Zr$_{4}$AlSn (I422) / DFT (LDA) / calculated energy band gap: 0.0 eV
TiSi2-type titanium digermanide, biaxially strained by -0.5% in the (001) plane / DFT (LDA) / calculated energy band gap: 0.0 eV [experiment: unstrained TiGe2 (Fddd): band gap 0 eV (metallic, no gap)]
LaBiTiAlO$_{6}$ (R3) / DFT-HSE06 / calculated energy band gap: 1.7 eV
Co$_{2}$AlGe$_{2}$ (P-3m1), biaxially strained by -2% in the (0001) plane / DFT-HSE06 / calculated energy band gap: 0.0 eV